Computed values

r2SCAN+SOC run on intermetallic ZrGa2Al (space group I-4m2), neutral gallium-on-aluminum antisite defect (GaAl), 36-site supercell finished: density of states within about 0.4 eV of the Fermi energy = 0.284 states/eV per atom
DFT-r2SCAN run on Ti2C (space group R-3m) finished: density of states within about 0.4 eV of the Fermi energy = 0.640 states/eV per atom
PBEsol+SOC run on intermetallic RuCoAg2 (space group P-3m1) finished: density of states within about 0.4 eV of the Fermi energy = 1.016 states/eV per atom, largest on-site spin moment = 1.770 μ_B, maximum absolute local orbital moment = 0.107 μ_B
r2SCAN+D3(BJ)-ATM run on HfZr12Al3 (space group P4/mmm) finished: density of states within about 0.4 eV of the Fermi energy = 0.981 states/eV per atom
DFT-r2SCAN run on Ti8Al2CN5 (space group P-3m1) finished: density of states within about 0.4 eV of the Fermi energy = 0.323 states/eV per atom
DFT-PBEsol run on YCuBC (space group P4/nmm) finished: density of states within about 0.4 eV of the Fermi energy = 0.281 states/eV per atom
DFT-PBEsol run on manganese cobalt germanide (Mn2CoGe) (space group F-43m) (remark: doubtful) finished: density of states within about 0.4 eV of the Fermi energy = 0.778 states/eV per atom, spin polarization P close to the Fermi level = 65.17 %, largest on-site spin moment = 2.639 μ_B
DFT-PBEsol run on tantalum niobium molybdenum phosphide (Ta2Nb2MoP5) (space group P-6m2), substitutional bismuth on the tantalum site (BiTa), site fraction 1/6 finished: density of states within about 0.4 eV of the Fermi energy = 0.358 states/eV per atom
DFT-r2SCAN run on intermetallic ScHfIrRh (space group F-43m), neutral iridium-on-hafnium antisite defect (IrHf), 32-site supercell finished: density of states within about 0.4 eV of the Fermi energy = 0.558 states/eV per atom
DFT-PBEsol run on intermetallic Nb3In (space group Pm-3n), substitutional gold on the indium site (AuIn), doped with 12.5% gold finished: density of states within about 0.4 eV of the Fermi energy = 1.261 states/eV per atom
DFT-HSE06 run on intermetallic BaMgPt2Zn (space group I-4m2), substitutional gold on the platinum site (AuPt), site fraction 1/10 finished: density of states within about 0.4 eV of the Fermi energy = 0.306 states/eV per atom
DFT-PBEsol run on hexagonal Ti5Si3, substitutional copper on the titanium site (CuTi) (15-fold site), site fraction 1/20 finished: density of states within about 0.4 eV of the Fermi energy = 0.696 states/eV per atom
r2SCAN+SOC run on intermetallic ScZn2 (space group P63/mmc), substitutional indium on the zinc site (InZn) (6-fold site), site fraction 1/24 finished: density of states within about 0.4 eV of the Fermi energy = 0.747 states/eV per atom
DFT-HSE06 run on intermetallic LaAg2Sn (space group P63/mmc) finished: density of states within about 0.4 eV of the Fermi energy = 0.526 states/eV per atom
DFT-HSE06 run on Cu2GeS3 (space group Imm2), Ag substituting for Ge, 1 in 5 finished: density of states within about 0.4 eV of the Fermi energy = 0.246 states/eV per atom
DFT-r2SCAN run on Cd2SnGeAs4 (space group I-42m), neutral interstitial copper atom (Cu_i), 32-site supercell finished: density of states within about 0.4 eV of the Fermi energy = 0.129 states/eV per atom